Simulation summary

Task: estimate the r2SCAN meta-GGA result for AgAlSn [P1̄].
Answer: electronic density of states N(E_F) with SO coupling 0.36 per eV per atom

Task: estimate the r2SCAN meta-GGA result for HfSc₂Y [R3m].
Answer: electronic density of states N(E_F) with SO coupling 0.84 per eV per atom and cohesion energy calculated with SO coupling 4.43 eV atom⁻¹

Task: estimate the r2SCAN meta-GGA result for Ac2AgO4 [I4/mmm].
Answer: electronic density of states N(E_F) with SO coupling 0.08 per eV per atom

Task: estimate the r2SCAN meta-GGA result for BiLa₅Pt₂ [I4/mcm].
Answer: electronic density of states N(E_F) with SO coupling 0.86 per eV per atom

Q: What does r2SCAN meta-GGA give for Au₄CuSi [P1̄]?
A: The electronic density of states N(E_F) with SO coupling is 0.27 per eV per atom.

Task: estimate the r2SCAN meta-GGA result for AuMg₂SiSr [I4mm].
Answer: electronic density of states N(E_F) with SO coupling 0.37 per eV per atom

Task: estimate the r2SCAN meta-GGA result for Hf₃In₃Nb₂ [Immm].
Answer: electronic density of states N(E_F) with SO coupling 0.71 per eV per atom

Q: What does r2SCAN meta-GGA give for Al₇Ca₃Ir₄ [C2/m]?
A: The electronic density of states N(E_F) with SO coupling is 0.42 per eV per atom and the cohesion energy calculated with SO coupling is 4.77 eV atom⁻¹.

Q: What does r2SCAN meta-GGA give for Au₂Sn₃Sr [C2/m]?
A: The electronic density of states N(E_F) with SO coupling is 0.33 per eV per atom.

Task: estimate the r2SCAN meta-GGA result for AuPd₅Y₆ [Immm].
Answer: electronic density of states N(E_F) with SO coupling 0.63 per eV per atom

Q: What does r2SCAN meta-GGA give for Fe₆Ga₆Hf [Immm]?
A: The electronic density of states N(E_F) with SO coupling is 0.38 per eV per atom.

Task: estimate the r2SCAN meta-GGA result for HfVCo [Amm2].
Answer: electronic density of states N(E_F) with SO coupling 0.73 per eV per atom and cohesion energy calculated with SO coupling 5.30 eV atom⁻¹

Task: estimate the r2SCAN meta-GGA result for LaIrC [P42/mmc].
Answer: electronic density of states N(E_F) with SO coupling 0.37 per eV per atom and cohesion energy calculated with SO coupling 6.51 eV atom⁻¹

Task: estimate the r2SCAN meta-GGA result for Hf3Zr3CrBi2 [P-62m].
Answer: electronic density of states N(E_F) with SO coupling 0.68 per eV per atom

Q: What does r2SCAN meta-GGA give for IrPt3B2 [C2/m]?
A: The electronic density of states N(E_F) with SO coupling is 0.35 per eV per atom and the cohesion energy calculated with SO coupling is 5.91 eV atom⁻¹.

Q: What does r2SCAN meta-GGA give for Mn₃RuTa₂ [P6₃/mmc]?
A: The electronic density of states N(E_F) with SO coupling is 0.74 per eV per atom and the cohesion energy calculated with SO coupling is 5.32 eV atom⁻¹.

Task: estimate the r2SCAN meta-GGA result for P₃SbSe₂Y₆ [C2/m].
Answer: electronic density of states N(E_F) with SO coupling 0.31 per eV per atom

Q: What does r2SCAN meta-GGA give for Pd₈SSb₂ [C2/m]?
A: The electronic density of states N(E_F) with SO coupling is 0.36 per eV per atom.

Q: What does r2SCAN meta-GGA give for Ag₂Au₄Ba₃Mg₂ [P3̄m1]?
A: The electronic density of states N(E_F) with SO coupling is 0.33 per eV per atom.

Task: estimate the r2SCAN meta-GGA result for BiLaPd₂Sb [P4/nmm].
Answer: electronic density of states N(E_F) with SO coupling 0.49 per eV per atom

Q: What does r2SCAN meta-GGA give for Ag₁₃Pt₂ [P1̄]?
A: The electronic density of states N(E_F) with SO coupling is 0.26 per eV per atom.

Task: estimate the r2SCAN meta-GGA result for FeGaIrTa [F4̄3m].
Answer: electronic density of states N(E_F) with SO coupling 0.30 per eV per atom

Task: estimate the r2SCAN+rVV10 result for Ba₂LaTe₃ [P3̄m1].
Answer: electronic density of states N(E_F) with SO coupling 0.35 per eV per atom

Task: estimate the r2SCAN meta-GGA result for Ge₄Ir₃MnY₂ [P4̄m2].
Answer: electronic density of states N(E_F) with SO coupling 0.52 per eV per atom